crystal & system & functional & remark & result \\
\hline
the aqueous cleavage of the Si-O bond of Si(OSiH3)(OH)2-OSiH3 (a cluster model of SiO2) by HF & 2 further explicit waters, etchant at 1 mol/L, associative path & ωB97M-V/C-PCM//B3LYP-D4 & this method missed its lab check; the change with temperature is unreliable & log10 of the Eyring rate per bond in s⁻¹ (80 °C, 1 mol/L of etchant) -0.2 \\
a free-standing (001) film of 6 cation layers cut from tetragonal (P42/nmc) HfO2 & indexed on a 3.6 × 3.6 × 5.2 Å cell, with 1 × (O replaced by 2 F) on each face per 25 Å² cell & PBEsol on r²SCAN+rVV10 geometries & not checked against measurements; the film left that phase as it relaxed, and what it became depends on the search & excess energy per surface area (mean of both faces, relative to the crystal and free HF and H2O at 0 K) -0.210 J/m²; energy relative to the bulk monoclinic (P21/c) phase and free HF and H2O at 0 K 79.2 meV per cation; energy change from the bare film (per O replaced by 2 F, taking up HF and giving off H2O, negative if favorable) -2.625 eV; magnitude of the difference between its faces' vacuum levels 0.00 eV \\
non-crystalline InGaZnO$_4$ carrying 6.9 OH per nm² of surface & surface Ga atom (bonded to 4 O, and to N of the adsorbate; 0.8 Å below the adsorbate-free surface's top heavy atom) beside intact adsorbed Zr(NMe2)4, at a coverage of 0.86/nm² & HSE06 ΔSCF on r²SCAN+rVV10 geometries & its lab check passed, but had no case like this; one small patch, and a learned potential made the glass; the surface is metastable, as it has a lower form; at best metastable, as a reacted form is lower & core-level Ga 2p3/2 binding-energy shift (relative to the substrate's own line) 0.03 eV \\
gaseous HfF4(PMe3) & - & PBE0-D3(BJ) & - & Hf-F distance (centre to ligand) 1.912 Å; Hf-P distance (centre to ligand) 2.837 Å; intrinsic atomic orbital charge on the central Hf 1.83 e; Bader charge on the central Hf 2.78 e \\
first transition state of the Si-N bond-breaking wet-etch reaction of Si(NHSiH$_3$)$_2$F-NHSiH$_3$ (SiN_x cluster model) with aqueous H$_2$F$_3$⁻ & 3 further explicit waters, etchant at 1 mol/L, associative path; at this point: Si-F forms and H transfer & ωB97M-V/SMD//B3LYP-D4 & - & Si-N Wiberg bond order (bond to the leaving group) 0.78; intrinsic atomic orbital charge on the central Si 1.83 e; intrinsic atomic orbital charge on the leaving N -1.19 e; Si-F Wiberg bond order (forming bond) 0.10 \\
bare Cu(111) surface & reaction [C2H3O2]* + HfI4 → I* + [C2H3O2]HfI3* at a full inhibitor layer of acetic acid (bound by AcOH → C2H3O2* + ½ H2; 6.7 per nm²), lateral cell area 1.48 nm², under 10 Pa of gas & transition-state theory on r²SCAN+rVV10 & not checked against measurements; the top may be a constrained point on the way into the layer; with estimated vibrations & Arrhenius activation energy of the reaction from the adsorbed state (250 °C) 0.20 eV; log10 of the prefactor of the reaction from the adsorbed state in s⁻¹ (250 °C) 13.8; log10 of the rate constant of the reaction from the adsorbed state in s⁻¹ (250 °C) 11.9; log10 of the forward rate per site in s⁻¹, ignoring the reverse reaction (250 °C) 0.8 \\
the reaction MoCp(CO)2(NO)(g) + 11/3 O3(g) → Mo(s) + 7 CO2(g) + 5/2 H2(g) + 1/2 N2(g) & - & rev-vdW-DF2 & this method missed its lab check, putting depositions too far uphill & electronic reaction energy -28.54 eV; reaction free energy with each gas at 1 bar (200 °C) -31.92 eV; reaction free energy with each gas at 1 bar (300 °C) -32.57 eV; reaction free energy with each gas at 1 bar (400 °C) -33.21 eV \\
gaseous PMe2Ph & name: dimethyl(phenyl)phosphine & ωB97M-V//ωB97X-D3(BJ) & - & P 3p share of the orbital emptied by vertical ionization 47 %; C 2p share of the orbital emptied by vertical ionization 36 %; P 3s share of the orbital emptied by vertical ionization 10 %; H 1s share of the orbital emptied by vertical ionization 5 %; root-mean-square radius of the orbital emptied by vertical ionization 2.2 Å \\
cyclo[C(CHCH$_2$)CHCHCHCH](ads) on IrAl(110), Al/Ir-terminated & - & rev-vdW-DF2 & - & net Bader charge on the adsorbate -0.69 e; work function change on adsorption (one adsorbate per 1.02 nm²) -0.94 eV; highest harmonic wavenumber of the adsorbate 3084 cm-1 \\
gas-phase oxidative addition Pt(acac)2 + HCl → PtH(acac)2Cl & acac: acetylacetonate & ωB97M-V//ωB97X-D3(BJ) & this method missed its lab check on activation energies; a far lower saddle may exist & activation enthalpy at 298 K (from separated reactants, singlet path) 281.8 kJ/mol \\
amorphous indium gallium zinc oxide with an atomic ratio of In:Ga:Zn = 10:1:1 & O atom (bonded to 2 In and 1 Ga; 3.44 Å from the defect) at an O vacancy holding two H (charge +2; as one H on metal and a hydroxyl; the missing O was bonded to 3 In; nearest metals In at 1.8 Å, In at 2.3 Å, In at 2.3 Å, In at 3.2 Å and In at 3.6 Å) & r²SCAN & not checked against measurements; a learned potential made the glass; without the cell's charged background, about 0.2 eV higher per unit of positive charge; with the core hole its sign may differ & initial-state O 1s binding-energy shift (relative to its element's mean in the defect-free film) -0.16 eV; initial-state O 1s binding-energy shift (relative to the same atom without the defect) 0.04 eV \\
the gas-phase dissociative ionization e⁻ + Si(iPr)Cl2 → SiCl2 + iPr⁺ + 2 e⁻ & - & ωB97M-V//ωB97X-D3(BJ) & not checked against measurements & thermochemical threshold energy at 0 K 8.85 eV \\